Calculated properties

LiSc₃Pa₃S₈ [R3̄m]
functional: r2SCAN meta-GGA
shortest Sc–S bond length: 2.59 angstrom
shortest Li–S bond length: 2.64 angstrom
shortest Pa–S bond length: 2.76 angstrom

La₂Pt₆Ge [C2/m]
functional: r2SCAN meta-GGA
shortest Pt–Ge bond length: 2.50 angstrom
shortest La–Pt bond length: 2.99 angstrom

TaTeS [P21/m]
functional: r²SCAN+rVV10
shortest Ta–S bond length: 2.43 angstrom
shortest Ta–Te bond length: 2.82 angstrom

LaCuPI [R3̄m]
functional: r²SCAN+rVV10
shortest Cu–P bond length: 2.36 angstrom
shortest La–P bond length: 2.88 angstrom
shortest La–I bond length: 3.28 angstrom

CaCr(CO₃)₂ [P1̄]
functional: r²SCAN+U
shortest C–O bond length: 1.27 angstrom
shortest Cr–O bond length: 2.05 angstrom
shortest Ca–O bond length: 2.35 angstrom

La₂PdAgGe₂ [P6̄m2]
functional: r2SCAN meta-GGA
shortest Ag–Ge bond length: 2.55 angstrom
shortest Pd–Ge bond length: 2.55 angstrom
shortest La–Pd bond length: 3.26 angstrom

Y5Ge4 [Cmce]
functional: r2SCAN meta-GGA
first-neighbor distance r(Ge–Ge): 2.78 angstrom
shortest Y–Ge bond length: 2.97 angstrom

Li₂YBiS₄ [P2/m]
functional: r2SCAN meta-GGA
shortest Li–S bond length: 2.71 angstrom
shortest Y–S bond length: 2.75 angstrom
shortest Bi–S bond length: 2.80 angstrom

Cr₂Pd₉In [P4/mmm]
functional: r2SCAN meta-GGA
first-neighbor distance r(Pd–Pd): 2.74 angstrom
shortest Cr–Pd bond length: 2.75 angstrom
shortest Pd–In bond length: 2.78 angstrom

Pu₂O₅ [C2/c]
functional: r²SCAN+U
shortest Pu–O bond length: 1.84 angstrom

Y3ZnGe3 [C2/m]
functional: r2SCAN meta-GGA
shortest Zn–Ge bond length: 2.53 angstrom
first-neighbor distance r(Ge–Ge): 2.64 angstrom
shortest Y–Ge bond length: 2.95 angstrom

CoNi5As [P4/mmm]
functional: r2SCAN meta-GGA
shortest Ni–As bond length: 2.34 angstrom
shortest Co–Ni bond length: 2.48 angstrom
first-neighbor distance r(Ni–Ni): 2.48 angstrom

Pd₃Se₄ [R3̄m]
functional: r²SCAN+rVV10
shortest Pd–Se bond length: 2.45 angstrom

HfZn5 [Cmmm]
functional: r2SCAN meta-GGA
first-neighbor distance r(Zn–Zn): 2.55 angstrom
shortest Hf–Zn bond length: 2.78 angstrom

Ba3TiAs4 [Pnma]
functional: r²SCAN+rVV10
shortest Ti–As bond length: 2.38 angstrom
first-neighbor distance r(As–As): 2.48 angstrom
shortest Ba–As bond length: 3.19 angstrom

Y₂Ni₄AgGe₃ [P4̄m2]
functional: r2SCAN meta-GGA
shortest Ni–Ge bond length: 2.28 angstrom
shortest Ni–Ag bond length: 2.45 angstrom
shortest Y–Ni bond length: 3.10 angstrom

AgCuSe₃ [C2/c]
functional: r2SCAN meta-GGA
first-neighbor distance r(Se–Se): 2.35 angstrom
shortest Cu–Se bond length: 2.36 angstrom
shortest Ag–Se bond length: 2.69 angstrom

TlAcNb2O7 [P4/mmm]
functional: r2SCAN meta-GGA
shortest Nb–O bond length: 1.77 angstrom
shortest Ac–O bond length: 2.75 angstrom
shortest Tl–O bond length: 3.13 angstrom

ScTaNi₂Pt₄ [Pmm2]
functional: r2SCAN meta-GGA
shortest Ni–Pt bond length: 2.67 angstrom
shortest Ta–Pt bond length: 2.69 angstrom
shortest Sc–Pt bond length: 2.71 angstrom

BaPd₃F₉ [C222₁]
functional: r2SCAN meta-GGA
shortest Pd–F bond length: 1.94 angstrom
shortest Ba–F bond length: 2.60 angstrom

Hf₃Rh₂Al₃ [P6̄2m]
functional: r2SCAN meta-GGA
shortest Hf–Rh bond length: 2.69 angstrom
shortest Rh–Al bond length: 2.82 angstrom

FeScO3 [P63cm]
functional: r²SCAN+U
shortest Fe–O bond length: 1.94 angstrom
shortest Sc–O bond length: 2.14 angstrom

KNa₂ZnF₆ [P2₁/c]
functional: r2SCAN meta-GGA
shortest Zn–F bond length: 1.84 angstrom
shortest Na–F bond length: 2.25 angstrom
shortest K–F bond length: 2.46 angstrom

Y₂RhAs [Amm2]
functional: r2SCAN meta-GGA
shortest Rh–As bond length: 2.80 angstrom
shortest Y–Rh bond length: 2.90 angstrom

Ni₃Pt₂ [P1̄]
functional: r2SCAN meta-GGA
first-neighbor distance r(Ni–Ni): 2.50 angstrom
shortest Ni–Pt bond length: 2.53 angstrom

Cs₂TlCd₂Cl₇ [I4/mmm]
functional: r²SCAN+rVV10
shortest Cd–Cl bond length: 2.57 angstrom
shortest Cs–Cl bond length: 3.44 angstrom
shortest Tl–Cl bond length: 3.56 angstrom

C₁₀H₈Cl₂N₂S₂Si [P1̄]
functional: r²SCAN+rVV10
shortest H–C bond length: 1.08 angstrom
shortest N–C bond length: 1.34 angstrom
shortest C–S bond length: 1.73 angstrom
shortest N–Si bond length: 1.94 angstrom
shortest Si–Cl bond length: 2.18 angstrom

Zn₂In₂O₅ [P6₃/mmc]
functional: r2SCAN meta-GGA
shortest Zn–O bond length: 1.96 angstrom
shortest In–O bond length: 1.98 angstrom

V₄AuAl₃ [Immm]
functional: r2SCAN meta-GGA
first-neighbor distance r(V–V): 2.53 angstrom
shortest V–Al bond length: 2.59 angstrom
shortest Au–Al bond length: 2.68 angstrom

NiHf₂N₂ [I4/mmm]
functional: r2SCAN meta-GGA
shortest Ni–N bond length: 1.93 angstrom
shortest Hf–N bond length: 2.23 angstrom

Ta5Nb [Cmmm]
functional: r2SCAN meta-GGA
first-neighbor distance r(Ta–Ta): 2.85 angstrom
shortest Ta–Nb bond length: 2.86 angstrom

VAl2 [I41/amd]
functional: r2SCAN meta-GGA
first-neighbor distance r(Al–Al): 2.61 angstrom
shortest V–Al bond length: 2.62 angstrom